Calculated properties

Calculations on ordered In0.5Ga0.5Sb (space group P3m1) with PET-MAD-S 1.6 (machine-learned potential) yield a Hill shear modulus of 24.48 GPa, a Young's modulus (Voigt–Reuss–Hill average) of 62.03 GPa, a single-crystal elastic constant C11 of 80.10 GPa, a single-crystal elastic constant C12 of 26.70 GPa, a single-crystal elastic constant C13 of 23.77 GPa and a single-crystal elastic constant C33 of 90.47 GPa.
With PET-OMat-S (machine-learned potential), we obtain for AlMn2Ge (space group I4mm) a Hill shear modulus of 80.46 GPa, a Young's modulus (Voigt–Reuss–Hill average) of 201.1 GPa, a single-crystal elastic constant C11 of 258.5 GPa, a single-crystal elastic constant C12 of 48.85 GPa, a single-crystal elastic constant C13 of 83.67 GPa and a single-crystal elastic constant C33 of 256.8 GPa.
With PET-MAD-S 1.6 (machine-learned potential), we obtain for PbSn5C4Ge2 (space group P1) a Hill shear modulus of 49.86 GPa, a Young's modulus (Voigt–Reuss–Hill average) of 125.8 GPa, a highest zone-center phonon frequency of the computed cell of 575.1 cm⁻¹, a ΔH_mix relative to Pb3C2Ge (Imm2) and Sn3C2Ge (Imm2) of 5.565 meV/atom, a Poisson's ratio (Hill) of 0.261 and a longitudinal sound speed in the polycrystalline material of 4.736 km/s.
With MACE-MPA-0 (machine-learned potential), we obtain for AlScO3 (space group R3c) a Hill shear modulus of 102.8 GPa, a Young's modulus (Voigt–Reuss–Hill average) of 259.0 GPa, a single-crystal elastic constant C11 of 367.7 GPa, a single-crystal elastic constant C12 of 159.9 GPa, a single-crystal elastic constant C13 of 91.53 GPa and a single-crystal elastic constant C33 of 249.0 GPa. As measured, AlScO3 (perovskite, Pnma) has a shear modulus of 140 GPa (isotropic aggregate value).
With PET-OMat-S (machine-learned potential), we obtain for PbCdBe2Se4 (space group I-4) a Hill shear modulus of 6.94 GPa, a Young's modulus (Voigt–Reuss–Hill average) of 19.86 GPa, a single-crystal elastic constant C11 of 81.67 GPa, a single-crystal elastic constant C12 of 42.37 GPa, a single-crystal elastic constant C13 of 42.50 GPa and a single-crystal elastic constant C33 of 45.79 GPa.
Calculations on SrCd4O5 (space group I4/m) with PET-MAD-S 1.6 (machine-learned potential) yield a Hill shear modulus of 53.53 GPa, a Young's modulus (Voigt–Reuss–Hill average) of 140.6 GPa, a single-crystal elastic constant C11 of 205.3 GPa, a single-crystal elastic constant C12 of 99.43 GPa, a single-crystal elastic constant C13 of 83.73 GPa and a single-crystal elastic constant C33 of 186.0 GPa.
With PET-OMat-S (machine-learned potential), we obtain for IrY3Mg3Si2 (space group P-62m) a Hill shear modulus of 51.04 GPa, a Young's modulus (Voigt–Reuss–Hill average) of 125.5 GPa, a single-crystal elastic constant C11 of 137.3 GPa, a single-crystal elastic constant C12 of 40.32 GPa, a single-crystal elastic constant C13 of 52.20 GPa and a single-crystal elastic constant C33 of 130.9 GPa.
Calculations on In5P3AsSb (space group R3m) with PET-MAD-S 1.6 (machine-learned potential) yield a Hill shear modulus of 26.02 GPa, a Young's modulus (Voigt–Reuss–Hill average) of 67.89 GPa, a single-crystal elastic constant C11 of 96.64 GPa, a single-crystal elastic constant C12 of 39.99 GPa, a single-crystal elastic constant C13 of 34.83 GPa and a single-crystal elastic constant C33 of 108.2 GPa.
With EAM (force field), we obtain for Ni5Co2Fe (space group P2/m) a Hill shear modulus of 71.95 GPa, a Young's modulus (Voigt–Reuss–Hill average) of 189.2 GPa, a highest zone-center phonon frequency of the computed cell of 315.8 cm⁻¹, a ΔH_mix relative to Co3Ni5 (P2/m) and Fe3Ni5 (P2/m) of -2.081 meV/atom, a Poisson's ratio (Hill) of 0.315 and a longitudinal sound speed in the polycrystalline material of 5.508 km/s.
Calculations on PtNiCo4Fe6 (space group C2/m) with PET-OMat-S (machine-learned potential) yield a Hill shear modulus of 54.28 GPa, a Young's modulus (Voigt–Reuss–Hill average) of 147.1 GPa, a Poisson's ratio (Hill) of 0.355, a longitudinal sound speed in the polycrystalline material of 5.041 km/s, a transverse elastic wave velocity in the polycrystal of 2.387 km/s and a Debye characteristic temperature from elastic data of 349.5 K.
Calculations on Ta2NbAsP2 (space group Cc) with PBEsol yield a Hill shear modulus of 115.8 GPa, a Young's modulus (Voigt–Reuss–Hill average) of 292.1 GPa, a highest zone-center phonon frequency of the computed cell of 409.1 cm⁻¹, a ΔH_mix relative to Nb3AsP2 (Fdd2) and Ta3AsP2 (Fdd2) of -1.346 meV/atom, a Poisson's ratio (Hill) of 0.261 and a longitudinal sound speed in the polycrystalline material of 5.917 km/s.
Calculations on MnCr7 (space group I4/mmm) with PET-OMat-S (machine-learned potential) yield a Hill shear modulus of 115.2 GPa, a Young's modulus (Voigt–Reuss–Hill average) of 286.0 GPa, a single-crystal elastic constant C11 of 330.2 GPa, a single-crystal elastic constant C12 of 137.5 GPa, a single-crystal elastic constant C13 of 84.35 GPa and a single-crystal elastic constant C33 of 385.8 GPa.
With MACE-MPA-0 (machine-learned potential), we obtain for AlGa2InSb4 (space group C2/m) a Hill shear modulus of 13.61 GPa, a Young's modulus (Voigt–Reuss–Hill average) of 37.21 GPa, a Poisson's ratio (Hill) of 0.367, a longitudinal sound speed in the polycrystalline material of 3.210 km/s, a transverse elastic wave velocity in the polycrystal of 1.469 km/s and a Debye characteristic temperature from elastic data of 167.9 K.
With PBEsol, we obtain for ZrAg3F7 (space group Cm) a Hill shear modulus of 10.14 GPa, a Young's modulus (Voigt–Reuss–Hill average) of 28.02 GPa, a Poisson's ratio (Hill) of 0.381, a longitudinal sound speed in the polycrystalline material of 3.053 km/s and a transverse elastic wave velocity in the polycrystal of 1.338 km/s.
Calculations on Pd3W (space group P6_3/mmc) with MACE-MPA-0 (machine-learned potential) yield a Hill shear modulus of 81.15 GPa, a Young's modulus (Voigt–Reuss–Hill average) of 215.9 GPa, a single-crystal elastic constant C11 of 332.0 GPa, a single-crystal elastic constant C12 of 166.6 GPa, a single-crystal elastic constant C13 of 137.1 GPa and a single-crystal elastic constant C33 of 362.6 GPa.
With MACE-MPA-0 (machine-learned potential), we obtain for GaCo2Ti3 (space group P4/mmm) a Hill shear modulus of 47.74 GPa, a Young's modulus (Voigt–Reuss–Hill average) of 129.1 GPa, a single-crystal elastic constant C11 of 205.2 GPa, a single-crystal elastic constant C12 of 93.86 GPa, a single-crystal elastic constant C13 of 125.5 GPa and a single-crystal elastic constant C33 of 212.4 GPa.